DFT results

Task: estimate the r²SCAN result for Ta3C2 (R-3m).
Answer: shear modulus 169 GPa and Young's modulus 425 GPa

Task: estimate the r²SCAN result for V$_3$Re$_4$Co (Im$\bar{3}$m).
Answer: shear modulus 144 GPa and Young's modulus 372 GPa

Task: estimate the r²SCAN result for Zr$_6$Re$_6$AlSi$_5$ (P$\bar{6}$2c).
Answer: shear modulus 131 GPa and Young's modulus 327 GPa

Q: What does r²SCAN give for Ti$_5$WOsB$_6$ (C2/m)?
A: The shear modulus is 182 GPa and the Young's modulus is 442 GPa.

Task: estimate the r²SCAN result for mullite-type Bi$_2$Ga$_4$O$_9$.
Answer: shear modulus 57 GPa and Young's modulus 145 GPa

Q: What does GGA-PBEsol give for TiTa3V8B8C4 (Cmmm)?
A: The shear modulus is 197 GPa and the Young's modulus is 485 GPa.

Q: What does r²SCAN give for Ca$_2$Mg$_2$Hf$_3$ZrO$_{12}$ (P4$_1$)?
A: The shear modulus is 104 GPa and the Young's modulus is 263 GPa.

Q: What does r2SCAN+rVV10 give for Mg$_5$Al$_2$Te$_8$ (I$\bar{4}$m2)?
A: The shear modulus is 15 GPa and the Young's modulus is 39 GPa.

Task: estimate the r²SCAN result for LaRhSiO (P4/nmm).
Answer: shear modulus 50 GPa and Young's modulus 129 GPa

Task: estimate the r²SCAN result for KLaO2 (P63/mmc).
Answer: shear modulus 34 GPa and Young's modulus 87 GPa

Task: estimate the GGA-PBEsol result for Cu2Mg7S8 (P-3m1).
Answer: shear modulus 43 GPa and Young's modulus 110 GPa

Q: What does r2SCAN+rVV10 give for La2CBr (R-3m)?
A: The shear modulus is 34 GPa and the Young's modulus is 88 GPa.

Task: estimate the r2SCAN+rVV10 result for Sc$_5$Co$_2$Bi (P4/mmm).
Answer: shear modulus 47 GPa and Young's modulus 117 GPa

Task: estimate the GGA-PBEsol result for CaNb$_2$O$_4$ (Pbcm).
Answer: shear modulus 74 GPa and Young's modulus 192 GPa

Task: estimate the r²SCAN result for Ta3CoB5 (R32).
Answer: shear modulus 212 GPa and Young's modulus 516 GPa

Task: estimate the r²SCAN result for Hf$_3$N (R$\bar{3}$m).
Answer: shear modulus 92 GPa and Young's modulus 231 GPa

Q: What does r²SCAN give for TiRh$_4$Al (I4/mmm)?
A: The shear modulus is 127 GPa and the Young's modulus is 324 GPa.

Task: estimate the r²SCAN result for trigonal V$_6$C$_5$.
Answer: shear modulus 186 GPa and Young's modulus 447 GPa

Task: estimate the r²SCAN result for Sc2Ti2Cu2O (I4/mmm).
Answer: shear modulus 57 GPa and Young's modulus 148 GPa

Q: What does r²SCAN give for Ta6C5 (P3112)?
A: The shear modulus is 185 GPa and the Young's modulus is 456 GPa.

Q: What does r²SCAN give for Nb$_6$AuIn (Pm$\bar{3}$)?
A: The shear modulus is 48 GPa and the Young's modulus is 131 GPa.

Task: estimate the GGA-PBEsol result for B1 CdO.
Answer: shear modulus 49 GPa and Young's modulus 131 GPa

Q: What does r2SCAN+U give for YCuO$_3$ (Pbcm)?
A: The shear modulus is 68 GPa and the Young's modulus is 175 GPa.

Q: What does r²SCAN give for Sc$_4$Cu$_2$O (I4/mmm)?
A: The shear modulus is 26 GPa and the Young's modulus is 72 GPa.

Task: estimate the r²SCAN result for HfTa$_4$N$_3$ (R$\bar{3}$m).
Answer: shear modulus 116 GPa and Young's modulus 306 GPa

Task: estimate the r²SCAN result for LiHo$_2$Pt$_3$ (C2/m).
Answer: shear modulus 39 GPa and Young's modulus 105 GPa

Q: What does r²SCAN give for PdSn$_5$O$_{12}$ (P2/m)?
A: The shear modulus is 95 GPa and the Young's modulus is 248 GPa.

Q: What does r²SCAN give for Ga$_3$BAs$_4$ (I$\bar{4}$2m)?
A: The shear modulus is 60 GPa and the Young's modulus is 145 GPa.

Task: estimate the r²SCAN result for ZrWSi (Pnma).
Answer: shear modulus 114 GPa and Young's modulus 288 GPa

Task: estimate the r²SCAN result for La$_3$Ti$_4$O$_{12}$ (Im$\bar{3}$).
Answer: shear modulus 106 GPa and Young's modulus 269 GPa

Task: estimate the r²SCAN result for Na$_3$Mg$_2$Zn$_2$Al$_3$S$_{10}$ (I$\bar{4}$2d).
Answer: shear modulus 18 GPa and Young's modulus 48 GPa

Task: estimate the GGA-PBEsol result for HfZr$_4$Ta$_2$Nb$_3$Al$_{30}$ (I4mm).
Answer: shear modulus 98 GPa and Young's modulus 232 GPa